First-principles data

Within r2SCAN, the Na_Mg–H_i center in MgO (charge 0, Cs symmetry, local vibrational mode: the highest of 3, mainly a stretch of O-H) (remark: the neighbours' giving way would lower it by roughly 1%) is found to have an anharmonic fundamental wavenumber without mode coupling of 3403 1/cm, an anharmonic first-overtone frequency of 6576 1/cm, an anharmonic fundamental ν_01 after H → D isotopic substitution of 2524 1/cm, a ν(H)/ν(D) (anharmonic) of 1.348 and a (ν_anh − ν_harm)/ν_harm of -5.9 %.